[r²SCAN+rVV10] structurally rearranged fluorine-bearing amorphous HfO₂ with 1.7 oxygen atoms per square nanometer each replaced by 2 F, 1.20 nm² slab cell (remark: a rebuilt layer, which a real surface needn't reach; from a provisional projection; one patch of a glass that a learned potential made): mean ICOHP of the intact back bonds to F, O before the modification (surface Hf bonded to 1 F of the added atoms) = -4.60 eV, mean ICOHP of the intact back bonds to F, O after the modification (surface Hf bonded to 1 F of the added atoms) = -4.14 eV